Computed values

O substituting for B (9-fold site) in Ta3B4 [Immm] (1 in 20) was studied in DFT-HSE06 (remark: doubtful: it includes the strain energy of another functional's geometry), where its ΔE_sub equals 0.15 eV.
Within DFT-PBEsol, an osmium-on-ruthenium substitution (Os_Ru) in V2Ru [I4/mmm, No. 139] (1 in every 9 substituted) is found to have a ΔE_sub of -0.09 eV.
Within BEEF-vdW, a bismuth-on-antimony substitution (Bi_Sb) (next to 4 Ga) in Ga5AlAs4Sb2 [P3m1, No. 156] (1 in every 8 substituted) (remark: doubtful: it includes the strain energy of another functional's geometry) is found to have a ΔE_sub of 0.57 eV.
Within PET-OMat-S (machine-learned potential), a ruthenium-on-iron substitution (Ru_Fe) (next to 4 Co and 4 Fe) in Fe2CoGe [F-43m, No. 216] (1 in every 16 substituted) is found to have a ΔE_sub of 1.14 eV.
Within DFT-HSE06, an antimony-on-selenium substitution (Sb_Se) (2-fold site) in Ag2TeSe4 [Pbam, No. 55] (1 in every 16 substituted) (remark: doubtful: the cells may differ in a second way, such as a distortion that only some of them made, so their differences needn't come from the stated change) is found to have a ΔE_sub of -0.55 eV.
A strontium-on-scandium substitution (Sr_Sc) (next to 2 As, 3 P and 1 Sb) in Sc6P3As2Sb [P-1, No. 2] (1 in every 18 substituted) was studied in DFT-r2SCAN, where its ΔE_sub equals 1.65 eV.
A tungsten-on-cadmium substitution (W_Cd) in B1 CdO (1 in every 16 substituted) was studied in DFT-PBEsol, where its ΔE_sub equals 0.09 eV.
Within DFT (LDA), Sn substituting for Si in Co2AlSi2 [P-3m1] (1 in 18) (remark: doubtful: it includes the strain energy of another functional's geometry) is found to have a ΔE_sub of 1.55 eV.
An aluminum-on-cadmium substitution (Al_Cd) (site 5 of 7) in Cd7STe6 [R3m, No. 160] (1 in every 21 substituted) was studied in DFT-HSE06 (remark: doubtful: it includes the strain energy of another functional's geometry), where its ΔE_sub equals 0.53 eV.
Within DFT-PBEsol, a sulfur-on-antimony substitution (S_Sb) (site 3 of 3) in In6AsSb5 [P-1, No. 2] (1 in every 10 substituted) is found to have a ΔE_sub of -0.94 eV.
Within DFT-HSE06, a palladium-on-cobalt substitution (Pd_Co) in Ti2CoGa [P4/mmm, No. 123] (1 in every 8 substituted) is found to have a ΔE_sub of -0.73 eV.
Within PET-OMAD-S (machine-learned potential), a selenium-on-sulfur substitution (Se_S) (site 5 of 8) in TaNb2WS8 [R3m, No. 160] (1 in every 24 substituted) (remark: doubtful: it includes the strain energy of another functional's geometry) is found to have a ΔE_sub of 0.46 eV.
Within r2SCAN+SOC, rubidium substituting for potassium (site 2 of 2) in K2LaYO4 [P2/m, no. 10] (1 in 8) is found to have a ΔE_sub of 0.29 eV.
A tellurium-on-antimony substitution (Te_Sb) in Al6PAs4Sb [Pm, No. 6] (1 in every 4 substituted) was studied in DFT-PBEsol (remark: doubtful), where its ΔE_sub equals 0.00 eV.
A rhenium-on-yttrium substitution (Re_Y) in AlB2-type YB2 [P6/mmm, No. 191] (1 in every 18 substituted) was studied in SevenNet-0 (machine-learned potential), where its ΔE_sub equals 1.41 eV.
A mercury-on-indium substitution (Hg_In) in Mg2InPN4 [Pmn21, No. 31] (1 in every 8 substituted) was studied in MACE-MPA-0 (machine-learned potential), where its ΔE_sub equals 2.29 eV.